Within HSE06 on r2SCAN geometries, an O atom (bonded to 1 In, 1 Ga and 2 Zn; 3.51 Å from the defect) at an O vacancy (charge 0; the missing O was bonded to 2 In and 2 Zn; nearest metals Zn at 1.7 Å, In at 1.9 Å, In at 2.1 Å, Zn at 2.6 Å and Zn at 3.2 Å) in amorphous InGaZnO4 (cooled at 270 K/ps) (remark: such values missed their lab check; a learned potential made the glass) is found to have a quadrupole coupling C_Q of ¹⁷O of 2.88 MHz.
The reaction [C8H11O2Si]* + Ru(tmm)(CO)3 → [C8H11O2Si]Ru(tmm)(CO)2* + CO (Ru(tmm)(CO)3 = tricarbonyl(trimethylenemethane)ruthenium) at a full inhibitor layer of trimethoxy(phenyl)silane (bound by SiPh(OMe)3 + H* → SiC8H11O2* + CH4O; 2.1 per nm²), less one molecule per cell, on amorphous SiO2 with 4.1 OH per nm² (1.45 nm² cell, gas at 10 Pa) was studied in transition-state theory on r2SCAN+rVV10 (remark: not checked against measurements; an unconfirmed saddle; one patch of a glass that a learned potential made; the reference layer relaxed to a lower form; the slab has a lower form; with estimated vibrations), where its log10 of the prefactor of the reaction from the adsorbed state in s⁻¹ (250 °C) equals 11.9 and its log10 of the rate constant of the reaction from the adsorbed state in s⁻¹ (250 °C) equals -10.9.